First-principles data

According to DD-r²SCAN, Y-site Al adjacent to an O self-interstitial (Al_{Y}–O_{i}) in cubic Y2O3 in Ia-3 (in its lowest form at each charge) (remark: not checked against measurements) has an ε(2+/0) − E_v of 1.58 eV, a shift per unit pressure of the (+2/0) defect level measured from the valence band edge, E_T − E_V of -11 meV/GPa and a pressure coefficient of the energy separation from the (+2/0) level up to the CBM of 40 meV/GPa. At the r2SCAN level, an Au substitutional adjacent to a C substitutional (AuSi–CSi) in Si-I (in its lowest form at each charge) (remark: the spin is unsure) shows an acceptor ionization energy (0/-) of 0.42 eV, a shift per unit pressure of the (0/-1) defect level measured from the valence band edge, E_T − E_V of 2 meV/GPa and a pressure coefficient of the energy separation from the (0/-1) level up to the CBM of -19 meV/GPa.